Task: estimate the HSE result for CsGaF3 in P-3m1.
Answer: calculated energy band gap 6.3 eV

Q: What does HSE give for Cs2NaLuF6 in Fm-3m?
A: The calculated energy band gap is 9.0 eV.

Q: What does r²SCAN give for Cs3F7Pb2 in Pc?
A: The calculated energy band gap is 4.3 eV.

Q: What does GW (G₀W₀@r2SCAN) give for InBF4 in Pnma (start: r²SCAN)?
A: The calculated energy band gap is 7.8 eV.

Q: What does GGA-PBEsol give for ThSbTe2 in Cmcm?
A: The calculated energy band gap is 0.0 eV.

Task: estimate the HSE result for Ge4SSeTe2 in Cm.
Answer: calculated energy band gap 0.9 eV

Task: estimate the HSE result for rubidium hexafluorohafnate(IV) in P-3m1.
Answer: calculated energy band gap 9.3 eV

Q: What does r²SCAN give for Bi2Hg2KNa in P-4m2?
A: The calculated energy band gap is 0.0 eV.

Task: estimate the HSE result for lead molybdenum oxide in I41/amd.
Answer: calculated energy band gap 4.0 eV

Q: What does HSE give for calcium hydride bromide in P4/nmm?
A: The calculated energy band gap is 5.2 eV.

Q: What does r²SCAN give for Ba2C6IrSi in P-6m2?
A: The calculated energy band gap is 0.0 eV.

Task: estimate the HSE result for β-dizinc pyrophosphate in C2/m.
Answer: calculated energy band gap 5.9 eV